Calculated properties

According to harmonic transition-state theory on rev-vdW-DF2, θ-CuAl₂(001), Al-terminated: cyclo[CH₂CH₂CH₂CH₂CH₂CH₂CH₂CH]* → cyclo[CH₂CH₂CH₂CH₂CH₂CH₂CHCH]* + H* (remark: this method missed its lab check on barriers) has a log10 of the forward rate constant in s⁻¹ (200 °C) of 3.5, a log10 of the forward rate constant in s⁻¹ (300 °C) of 5.2, a log10 of the forward rate constant in s⁻¹ (400 °C) of 6.4 and a log10 of the backward rate constant in s⁻¹ (300 °C, per site at unit coverages) of 5.8.

At the harmonic transition-state theory on rev-vdW-DF2 level, the reaction NH2* → NH* + H* on Rh(111) (remark: this method missed its lab check on barriers) shows a log10 of the forward rate constant in s⁻¹ (200 °C) of 5.2, a log10 of the forward rate constant in s⁻¹ (300 °C) of 6.6, a log10 of the forward rate constant in s⁻¹ (400 °C) of 7.6 and a log10 of the backward rate constant in s⁻¹ (300 °C, per site at unit coverages) of 3.1.

According to harmonic transition-state theory on optB88-vdW//rev-vdW-DF2, *CH₃OH → *CH₃O + *H on the Al/Sc-terminated Al₃Sc(111) facet (remark: the same calculation in rev-vdW-DF2 missed its lab check on barriers) has a log10 of the forward rate constant in s⁻¹ (200 °C) of 8.6, a log10 of the forward rate constant in s⁻¹ (300 °C) of 9.3, a log10 of the forward rate constant in s⁻¹ (400 °C) of 9.9, a log10 of the backward rate constant in s⁻¹ (300 °C, per site at unit coverages) of -2.5 and a log10 of the reaction probability per collision from the gas (300 °C) of 0.0.

According to harmonic transition-state theory on rev-vdW-DF2, SiCl₂SiCl₃* → SiCl₃* + SiCl₂* on Si-terminated C54-TiSi₂(111) (remark: this method missed its lab check on barriers) has a log10 of the forward rate constant in s⁻¹ (200 °C) of 7.1, a log10 of the forward rate constant in s⁻¹ (300 °C) of 8.1, a log10 of the forward rate constant in s⁻¹ (400 °C) of 8.8 and a log10 of the backward rate constant in s⁻¹ (300 °C, per site at unit coverages) of 5.4.

At the harmonic transition-state theory on r2SCAN+rVV10//rev-vdW-DF2 level, the dissociation of adsorbed (CH₃)₃CN into adsorbed CH₃C(CH₂)(CH₃)N and H on Mo(321) (remark: the same calculation in rev-vdW-DF2 missed its lab check on barriers) shows a log10 of the forward rate constant in s⁻¹ (200 °C) of 4.3, a log10 of the forward rate constant in s⁻¹ (300 °C) of 5.6, a log10 of the forward rate constant in s⁻¹ (400 °C) of 6.6 and a log10 of the backward rate constant in s⁻¹ (300 °C, per site at unit coverages) of -1.6.

At the harmonic transition-state theory on r2SCAN+rVV10//rev-vdW-DF2 level, the reaction H2O* + O* → 2 OH* on Cu(111) (remark: the same calculation in rev-vdW-DF2 missed its lab check on barriers; a lower minimum lies just before the saddle) shows a log10 of the forward rate constant in s⁻¹ (200 °C, per site at unit coverages) of 13.0, a log10 of the forward rate constant in s⁻¹ (300 °C, per site at unit coverages) of 13.1 and a log10 of the forward rate constant in s⁻¹ (400 °C, per site at unit coverages) of 13.0.

According to harmonic transition-state theory on RPBE//rev-vdW-DF2, the SiF₂I* → SiF₂* + I* step on ruthenium/silicon-terminated CsCl-type RuSi(110) has a log10 of the forward rate constant in s⁻¹ (200 °C) of 9.8, a log10 of the forward rate constant in s⁻¹ (300 °C) of 10.3, a log10 of the forward rate constant in s⁻¹ (400 °C) of 10.7 and a log10 of the backward rate constant in s⁻¹ (300 °C, per site at unit coverages) of 9.6.

At the harmonic transition-state theory on RPBE//rev-vdW-DF2 level, the reaction cyclo[C(CH3)(NCH3)N(CH3)Si]* → SiN(C(CH3)(NCH3))(CH3)* on Ru(10-11) (remark: a pose with a barely broken bond is lower; DFT didn't follow the whole path) shows a log10 of the forward rate constant in s⁻¹ (200 °C) of 5.9, a log10 of the forward rate constant in s⁻¹ (300 °C) of 7.1 and a log10 of the forward rate constant in s⁻¹ (400 °C) of 7.9.

According to harmonic transition-state theory on r2SCAN+rVV10//rev-vdW-DF2, the reaction NiCp(NO)* + H* → Ni(NO)* + CpH* on Ni-terminated δ-Ni2Si(100) (axes b < a < c) (remark: the same calculation in rev-vdW-DF2 missed its lab check on barriers; the saddle is only one stage's, and another may be higher; DFT didn't follow the whole path) has a log10 of the forward rate constant in s⁻¹ (200 °C, per site at unit coverages) of 6.6, a log10 of the forward rate constant in s⁻¹ (300 °C, per site at unit coverages) of 7.6, a log10 of the forward rate constant in s⁻¹ (400 °C, per site at unit coverages) of 8.4 and a log10 of the backward rate constant in s⁻¹ (300 °C, per site at unit coverages) of 7.4.

According to harmonic transition-state theory on r2SCAN+rVV10//rev-vdW-DF2, the reaction MeCpH* → (MeCp)* + H* on Pt(111) (MeCpH: 1-methylcyclopentadiene) (remark: the same calculation in rev-vdW-DF2 missed its lab check on barriers) has a log10 of the forward rate constant in s⁻¹ (200 °C) of 7.5, a log10 of the forward rate constant in s⁻¹ (300 °C) of 8.6, a log10 of the forward rate constant in s⁻¹ (400 °C) of 9.4, a log10 of the backward rate constant in s⁻¹ (300 °C, per site at unit coverages) of 4.6 and a log10 of the reaction probability per collision from the gas (300 °C) of 0.0.

According to harmonic transition-state theory on r2SCAN+rVV10//rev-vdW-DF2, the bond scission of adsorbed Al(CH₃)₂ClF that gives Al(CH₃)ClF* and CH₃* on the Al-terminated (110) surface of Al₃Ta (remark: the same calculation in rev-vdW-DF2 missed its lab check on barriers) has a log10 of the forward rate constant in s⁻¹ (200 °C) of 2.2, a log10 of the forward rate constant in s⁻¹ (300 °C) of 3.8, a log10 of the forward rate constant in s⁻¹ (400 °C) of 4.9 and a log10 of the backward rate constant in s⁻¹ (300 °C, per site at unit coverages) of 1.3.

According to harmonic transition-state theory on rev-vdW-DF2, the reaction Ir(EtCp)* → Ir(cyclo[C(CHCH3)CHCHCHCH])* + H* on Al/Ir-terminated IrAl(110) (remark: this method missed its lab check on barriers) has a log10 of the forward rate constant in s⁻¹ (200 °C) of 7.7, a log10 of the forward rate constant in s⁻¹ (300 °C) of 8.5, a log10 of the forward rate constant in s⁻¹ (400 °C) of 9.1 and a log10 of the backward rate constant in s⁻¹ (300 °C, per site at unit coverages) of 7.4.